gaseous BMe(NiPr2), name: (diisopropylamido)(methyl)boron | ωB97M-V//ωB97X-D3(BJ) (remark: not checked against measurements) | first adiabatic ionization energy 5.06 eV
(01-12) surface of α-AlF3 at its hexacoordinate site, reaction Al(CO)2* + 3 F* → Al vacancy + AlF3(CO)2(g) at a top Al atom (originally bonded to 6 F), 1.92 nm² slab cell | r2SCAN+rVV10 (remark: not checked against measurements; a state may be metastable) | etch product desorption energy 3.22 eV
δ-ZnCl2(100), reaction Zn(tfac)* + Cl* → Zn vacancy + ZnCl(tfac)(g) (tfac = trifluoroacetylacetonate) at a top Zn atom (originally bonded to 4 Cl), 1.82 nm² cell | r2SCAN+rVV10 (remark: not checked against measurements) | etch product desorption energy 2.26 eV
cubic yttrium oxide, Ni_Y defect, Y site, CN = 6 (O), d_avg = 2.28 Å, M = 2 μB (q = -1), 1 μB (q = -2), metastable at q = -2 | HISS (remark: a lower electronic state was found; a real capture probably passes through an excited state; one vibration describes it poorly; such barriers missed their lab check, and real ones can be far lower) | classical e⁻ capture barrier (CCD curve crossing, q_initial = -1) 0.17 eV | Marcus-theory energy barrier to electron capture, initial charge -1 0.11 eV